PBEsol run on lanthanum copper zinc silicide La2CuZnSi2 (P-6m2, No. 187) finished: electronic density of states near the Fermi level (within about 0.2 eV) = 0.889 states/eV per atom, Hill shear modulus = 46.09 GPa, Hill-averaged Young's modulus = 117.0 GPa, elastic stiffness constant C11 = 161.1 GPa, elastic stiffness constant C12 = 50.49 GPa, elastic stiffness constant C13 = 61.23 GPa
vdW-DF2 run on intermetallic TaRh2Ga (P4/mmm, No. 123) finished: electronic density of states near the Fermi level (within about 0.2 eV) = 0.487 states/eV per atom, average Fermi velocity = 5.977 10⁵ m/s
HSE12s run on titanium zinc arsenide Ti6ZnAs2 (P-62m, No. 189), (10-10) slab, film 17.8 angstroms in thickness finished: electronic density of states near the Fermi level (within about 0.2 eV) = 0.652 states/eV per atom
r2SCAN+D3(BJ)-ATM run on (100)-oriented intermetallic Ag3Cu surface (P4/nmm, No. 129), film 5.7 angstroms in thickness finished: electronic density of states near the Fermi level (within about 0.2 eV) = 0.277 states/eV per atom